r2SCAN+rVV10 run on amorphous Si3N4 surface with 4.3 NH2 and 4.3 NH groups per nm², O atom (in C2F3O2; bonded to C) of reacted CF3COOH (split into C2F3O2 (on Si) and H (on N)), surface coverage 0.86 nm⁻² (remark: one small patch, and a learned potential made the glass; the surface is metastable, as it has a lower form; other products may be lower) finished: O-C bond distance = 1.20 Å, height above the topmost non-hydrogen atom of the adsorbate-free surface = 1.1 Å
r2SCAN+rVV10 run on Al2O3 (amorphous, 7.2 surface OH per nm²), O atom (in C2F3O2; bonded to C, and to Al of the surface) of reacted CF3COOH (split into C2F3O2 (on Al) and H (on O)), surface coverage 0.90 nm⁻² (remark: one small patch, and a learned potential made the glass; the surface is metastable, as it has a lower form; other products may be lower) finished: O-C bond distance = 1.26 Å, adsorbate–surface O–Al bond length = 1.87 Å, height above the topmost non-hydrogen atom of the adsorbate-free surface = 0.0 Å
r2SCAN+rVV10 run on clean Mo(110) surface, O atom (in C4H10AlO; bonded to C and Al, and to 2 Mo of the surface) of reacted AlMe2(OiPr) (split into C4H10AlO (on Mo) and CH3 (on Mo)), surface coverage 0.89 nm⁻² (remark: other products may be lower) finished: O-C bond distance = 1.46 Å, O-Al bond distance = 1.87 Å, minimum O–Mo bond distance to the substrate = 2.30 Å, largest O(adsorbate)–Mo(surface) bond distance = 2.34 Å, height above the topmost non-hydrogen atom of the adsorbate-free surface = 2.0 Å
r2SCAN+rVV10 run on Si(100)-(2×1), with one OH and one H on each dimer, and every OH on the same side of the row, O atom (in C7H6O; bonded to C, and to Si of the surface) of reacted benzaldehyde (inserted into a surface Si-Si bond), coverage 0.85 per nm² (remark: other products may be lower) finished: O-C bond distance = 1.42 Å, adsorbate–surface O–Si bond length = 1.64 Å, height above the topmost non-hydrogen atom of the adsorbate-free surface = -0.5 Å